Computed values

When Li2FeBr4 (Cmmm) is calculated with r2SCAN+U, the electron density of states mass is 10 m_e, the effective density of conduction states at 300 K is 8.5e+20 per cm³, the distance to the next conduction band of its spin is 0.00 eV, the hole mass is 8.9 m_e, the hole density of states mass is 12 m_e and the effective density of valence states at 300 K is 1.1e+21 per cm³.